Simulation summary

Task: estimate the DD-r2SCANH result for Ga₃Ge₂O₁₄Sr₃Ta in P321, trigonal (+3% (0001) biaxial strain, out-of-plane dimension fixed).
Answer: calculated band gap 6.65 eV

Q: What does AM05 give for CsZn4P2As in P4/mmm (remark: doubtful: the gap is so narrow that the bands may be crossed or inverted)?
A: The calculated band gap is 0.09 eV.

Q: What does vdW-DF-cx give for Au₂CuNi₃Sn₂ in Pm, monoclinic?
A: The calculated band gap is 0.00 eV.

Task: estimate the HSEsol result for ordered SnSe₀.₅Te₀.₅ in Pmn2₁, orthorhombic.
Answer: calculated band gap 0.75 eV

Task: estimate the vdW-DF-cx result for Ag₃H₂S in Immm, orthorhombic (keeping the Ag₃SF₂ lattice).
Answer: calculated band gap 0.00 eV

Q: What does PBEsol+SOC give for PtReSe₂Te₂ in P3̄m1, trigonal?
A: The calculated band gap is 0.00 eV.

Q: What does HSE03 give for A15 AuV₃ in Pm3̄n, cubic?
A: The calculated band gap is 0.00 eV.
Experiment gives it a band gap of 0 eV (A15, a metal, no gap).

Task: estimate the rVV10 result for CH₆F₆N₃Sb in R3̄m, rhombohedral.
Answer: calculated band gap 2.16 eV

Task: estimate the optB86b-vdW result for GaSe₂ in P1, triclinic (+1.6% strain applied along the [100] axis).
Answer: calculated band gap 0.57 eV

Task: estimate the HSE06 result for Ni₂Se₃ in R3̄, rhombohedral (-1.5% (0001) biaxial strain, out-of-plane dimension fixed).
Answer: calculated band gap 0.00 eV

Task: estimate the HSE06+D3(BJ) result for C₆H₆N₂O₂S in P1̄, triclinic.
Answer: calculated band gap 3.68 eV

Task: estimate the rVV10 result for C₂H₆Cl₅SeTa in Cmc2₁, orthorhombic (shear strain of +1.12% between the [001] and [100] directions) (remark: doubtful: the cell may not be fully relaxed).
Answer: calculated band gap 2.09 eV

Task: estimate the r2SCAN result for TaMoCo3Al3 in Pmm2.
Answer: calculated band gap 0.00 eV

Q: What does LDA give for Co₈NbTa₂W in P4̄m2, tetragonal?
A: The calculated band gap is 0.00 eV.

Q: What does HSE06 give for Li2RhGa in F-43m?
A: The calculated band gap is 0.00 eV.

Task: estimate the PBE0 result for BaCuFTe in P4/nmm, tetragonal.
Answer: calculated band gap 2.58 eV
When BaCuFTe (P4/nmm) is measured, the band gap is 2.3 eV (P4/nmm, 298 K, bulk).

Task: estimate the PBE0 result for trilithium nitride (Li₃N) in P6/mmm, hexagonal (+2.4% (0001) biaxial strain, out-of-plane dimension fixed).
Answer: calculated band gap 2.57 eV
Measurements on unstrained Li3N (P6/mmm) find a band gap of 2.2 eV (300 K).

Task: estimate the HSE06 result for Ca3Ga in P4/mmm.
Answer: calculated band gap 0.00 eV

Task: estimate the HSE06 result for Hf5Mn4Co in P4/mmm (remark: doubtful: it relaxed to a cell whose proportions differ from the given one's by over 8%).
Answer: calculated band gap 0.00 eV

Task: estimate the HSE06 result for Tl2PbSe3 in C2/m.
Answer: calculated band gap 0.00 eV

Q: What does M06-SX give for Hg₃STe₂ in P3m1, trigonal?
A: The calculated band gap is 0.00 eV.

Task: estimate the PBEsol+DMFT result for Fe₃Ni₇PdPt in Pmmm, orthorhombic.
Answer: calculated band gap 0.00 eV

Q: What does mTASK give for ordered As₂S₀.₅Se₂.₅ in C2/m, monoclinic?
A: The calculated band gap is 0.00 eV.
In the lab, As2S0.5Se2.5 (amorphous) shows an optical gap of 1.85 eV.

Task: estimate the HSE12 result for BiO₆Pb₂Sc in R3̄, rhombohedral (+0.75% strain applied along the [0001] axis).
Answer: calculated band gap 3.18 eV